Computed values

When a surface Zr atom (bonded to 6 O, and to O of the adsorbate; 1.6 Å below the adsorbate-free surface's top heavy atom; one of 2 alike) beside intact adsorbed hexafluoroacetylacetone (enol) on hydroxylated monoclinic ZrO2(-111), with 4.5 bridging OH per nm² (coverage 0.75 per nm²) is calculated with r2SCAN ΔSCF on r2SCAN+rVV10 geometries (remark: its lab check passed, but had no case like this; at best metastable, as a reacted form is lower; a bond of the surface opens; less sure for a transition metal in a compound), the Zr 3d5/2 core-level shift with respect to the substrate line is -0.19 eV, the Zr 3d5/2 initial-state shift vs. the substrate line is -0.29 eV and the screening component of the substrate-referenced zirconium 3d5/2 binding-energy shift is 0.10 eV.